Calculated properties

Mg3Cd2O5 (I4/mmm), -1.2% biaxial strain in the (100) plane by LAK (remark: doubtful) → harmonic mean of the directional hole effective masses 0.717 m_e
rhombohedral lithium gallium diselenide (R3m, rhombohedral) by r2SCAN+D3(BJ) (remark: doubtful: the gap is so narrow that the bands may be inverted) → harmonic mean of the directional hole effective masses 0.508 m_e
tetragonal BaTiO3 (P4mm), -3% uniaxial strain along [001] by PBEsol → harmonic mean of the directional hole effective masses 1.167 m_e
AgHgAsS3 (Cc), -1.5% biaxial strain in the (001) plane by r2SCAN → harmonic mean of the directional hole effective masses 0.985 m_e, strain energy per atom 2.355 meV/atom, mean in-plane normal stress in the tension-positive convention -1.070 GPa
rhombohedral aluminium trifluoride (R-3c, rhombohedral), in the RhF3 lattice by PBE (remark: doubtful) → harmonic mean of the directional hole effective masses 2.788 m_e
In4AlP5 (R3m) by PBEsol → harmonic mean of the directional hole effective masses 0.161 m_e
monoclinic ZnMg5S6 (C2/m, monoclinic), [100] axis strained uniaxially by -2% by PBEsol (remark: doubtful) → harmonic mean of the directional hole effective masses 0.511 m_e
Pb2HfTiO6 (Amm2) by PBEsol+U → harmonic mean of the directional hole effective masses 0.519 m_e
rhombohedral AlGaIn2S6 (R3, rhombohedral) by LDA → harmonic mean of the directional hole effective masses 0.645 m_e
trigonal lanthanum scandium oxide (P3m1, trigonal) by r2SCAN → harmonic mean of the directional hole effective masses 2.034 m_e
orthorhombic AlTlMg2Cl8 (Cmmm, orthorhombic) by PBE+D3 (remark: doubtful) → harmonic mean of the directional hole effective masses 0.843 m_e
alpha-sodium aluminum dioxide, [1-100] axis strained uniaxially by -0.5% by PBE+D3 (remark: doubtful) → harmonic mean of the directional hole effective masses 1.050 m_e
monoclinic SnPTe3 (P21/c, monoclinic) by r2SCAN → harmonic mean of the directional hole effective masses 1.157 m_e
B3PAs2 (Imm2) by GLLB-SC → harmonic mean of the directional hole effective masses 0.260 m_e
tetragonal Sn2ScNaO6 (I-42m, tetragonal) by PBE → harmonic mean of the directional hole effective masses 1.098 m_e
brownmillerite Sr2In2O5 (Ima2), +0.8% uniaxial strain along [100] by TPSS (remark: doubtful) → harmonic mean of the directional hole effective masses 0.738 m_e
monoclinic SnTl2GeCl6 (Pm, monoclinic) by r2SCAN (remark: doubtful) → harmonic mean of the directional hole effective masses 1.125 m_e
cubic titanium(IV) oxide (Fm-3m, cubic), in the HfO2 lattice by PBE+rVV10L → harmonic mean of the directional hole effective masses 0.578 m_e; vs experimental value: unstrained TiO2 (anatase, I41/amd): hole mass = 0.8 m_e
tetragonal CuKO (I4/mmm, tetragonal) by PBEsol (remark: doubtful) → harmonic mean of the directional hole effective masses 4.243 m_e
monoclinic W2AlCuO8 (P2, monoclinic) by PBEsol (remark: doubtful) → harmonic mean of the directional hole effective masses 1.843 m_e
hexagonal ZnK6S4 (P63mc, hexagonal), uniaxially strained by +1.5% along [11-20], zero transverse strain by PBEsol (remark: doubtful) → harmonic mean of the directional hole effective masses 1.330 m_e
cubic cadmium gallium oxide (Fd-3m, cubic), in the CdIn2O4 lattice by LDA (remark: doubtful) → harmonic mean of the directional hole effective masses 1.753 m_e
tetragonal Ge2Si (I-4m2, tetragonal), +1% (110) biaxial strain by LDA (remark: doubtful: the gap is so narrow that the bands may be inverted) → harmonic mean of the directional hole effective masses 0.095 m_e
triclinic Ge2HfSiN4O2 (P1, triclinic), [010] axis strained uniaxially by +1% by PBE → harmonic mean of the directional hole effective masses 3.436 m_e, strain energy per atom 0.525 meV/atom, tension-positive uniaxial stress 1.228 GPa